Simulation summary

We ran DFT (r2SCAN) on Ni3Si (space group P63/mmc, #194) and found that its absorption cross section per particle volume (C_abs/V) for a small sphere immersed in water, 400 to 700 nm is 20 μm²/μm³ and its absorption cross section per particle volume (C_abs/V) for a small sphere immersed in water, 700 to 1350 nm is 3.9 μm²/μm³.
When AgSb2Te4 (space group R-3m) is calculated with r2SCAN+rVV10, the formation energy from the elements is -0.11 eV/atom.